{"compound": "BaAu intermetallic", "space_group": "Pnma, no. 62", "system": "(100) slab", "method": "PBE", "WF [eV]": 2.08}
{"compound": "hcp Al", "space_group": "P63/mmc", "system": "(10-11) surface", "method": "r2SCAN", "WF [eV]": 4.24, "experiment": "Al (Fm-3m): work function 4.1 eV (metal in Al-SiO2-Si contact)"}
{"compound": "BaCaAs (barium calcium arsenide)", "space_group": "I4/mmm, no. 139", "system": "(001) slab", "method": "r2SCAN+rVV10", "WF [eV]": 1.67}
{"compound": "La3Tl5 intermetallic", "space_group": "Cmcm, no. 63", "system": "(110) slab", "method": "r2SCAN", "WF [eV]": 3.59}